First-principles data

Within optB88-vdW, a substitutional magnesium impurity at the cadmium site (Mg_Cd) (site 4 of 6) in Cd6HgSe7 in #160 (substituted fraction x = 1/18) is found to have a calculated widest gap near the Fermi level of 0.272 eV and a calculated gap between filled and empty levels of 0.272 eV. Within hybrid DFT (HSE06), PtTeCl2 in #11 is found to have a calculated widest gap near the Fermi level of 2.172 eV and a calculated gap between filled and empty levels of 2.172 eV. ScIn2CrO6 in #146 was studied in hybrid DFT (HSE06), where its calculated widest gap near the Fermi level equals 3.528 eV, its calculated gap between filled and empty levels equals 3.528 eV and its largest spin moment on one atom equals 2.630 μB. Within r2SCAN+D3(BJ), a substitutional tin impurity at the bismuth site (Sn_Bi) (site 1 of 3) in Bi3SbSe3Te3 in #8 (substituted fraction x = 1/12) is found to have a calculated widest gap near the Fermi level of 0.507 eV and a calculated gap between filled and empty levels of 0.000 eV.